Ga5AlP2As4 in No. 25, [010]–[001] shear strain: +5.4%; PET-MAD-S 1.6 (machine-learned potential); E_strain: 11.59 meV per atom; shear component of the stress tensor: 3.096 GPa
SrYMg4Pt2 in Amm2, -1% uniaxial strain along [100]; MACE-MPA-0 (machine-learned potential); E_strain: 0.346 meV per atom; longitudinal stress in uniaxial tension (+) or compression (−): -0.482 GPa
3R-InAgO2, [1-100]–[11-20] shear strain: +1.12%; PBEsol; E_strain: 0.282 meV per atom; shear component of the stress tensor: 0.543 GPa
Cd3BeS2Te2 in No. 6, +1.5% (001) biaxial strain; PET-OMat-S (machine-learned potential); E_strain: 3.156 meV per atom; mean biaxial stress (tension positive): 1.214 GPa
β-SnS in Cmcm, +3% biaxial strain in the (001) plane; r2SCAN; E_strain: 7.009 meV per atom; mean biaxial stress (tension positive): 1.462 GPa
calcium iridate (CaIrO3) in No. 182, +1.5% (0001) biaxial strain; LDA (remark: doubtful); E_strain: 3.394 meV per atom
NaAu3ZrTe4 in No. 111, (100) plane strained biaxially by -3.6%, remaining dimensions unchanged; PBEsol; E_strain: 29.37 meV per atom; mean biaxial stress (tension positive): -4.839 GPa
CuNb13O33 in No. 12, +4.5% (100) biaxial strain; PBEsol; E_strain: 45.89 meV per atom; mean biaxial stress (tension positive): 10.59 GPa
Zr2PtS6 in No. 162, +2% (0001) biaxial strain; vdW-DF3-opt1; E_strain: 6.198 meV per atom; mean biaxial stress (tension positive): 2.336 GPa
Ca2Ni2O5 in No. 123, +1.2% (110) biaxial strain; HSE06; E_strain: 3.049 meV per atom; mean biaxial stress (tension positive): 3.682 GPa
Ta5Ag3 in No. 12, -0.8% (010) biaxial strain; EAM (force field); E_strain: 1.760 meV per atom; mean biaxial stress (tension positive): -1.956 GPa
strontium pyrotantalate (Sr2Ta2O7) in No. 36, +1% (001) biaxial strain; PBEsol; E_strain: 2.227 meV per atom; mean biaxial stress (tension positive): 2.808 GPa
moganite (silica), (010) plane strained biaxially by +1.6%, remaining dimensions unchanged; MACE-MPA-0 (machine-learned potential); E_strain: 2.766 meV per atom; mean biaxial stress (tension positive): 2.283 GPa
Ga4BPAs4 in No. 44, +1% (100) biaxial strain; r2SCAN; E_strain: 2.397 meV per atom; mean biaxial stress (tension positive): 1.860 GPa
Zn2Ge2PAs3 in P1, +2% uniaxial strain along [100]; CHGNet 0.3.0 (machine-learned potential); E_strain: 0.745 meV per atom; longitudinal stress in uniaxial tension (+) or compression (−): 0.487 GPa
SnSi7C2Ge6 in No. 160, -0.8% (0001) biaxial strain; PET-OMat-S (machine-learned potential); E_strain: 1.464 meV per atom; mean biaxial stress (tension positive): -1.493 GPa